model Ru native oxide: disordered RuO2 overlayer on Ru(0001), 3.8 OH per nm², reaction H2 → H* + H*, 1.57 nm² supercell; RPBE//r2SCAN+rVV10 (remark: not checked against measurements; its electronic state is in doubt; one patch of a glass that a learned potential made); ΔE_rxn (separated reactants → adsorbed products) -0.13 eV
InGaZnO4 (space group No. 10), W_In–V_Ga pair, cations ordered, energetically most favourable configuration at each charge; HSE (remark: the supercell may bias an open shell's anisotropy; not checked against measurements); ε(+2/+1) − E_VBM at ΔV/V = -1.5% (hydrostatic) 0.654 eV; defect level E(+2/+1) − Ev, (001) biaxial strain of +2% 0.543 eV; Fermi level above EV at which the stable charge state changes between +2 and +1, at -1% strain under uniaxial stress along [100] 0.714 eV; Fermi level above EV at which the stable charge state changes between +2 and +1, at +1% strain under uniaxial stress along [100] 0.674 eV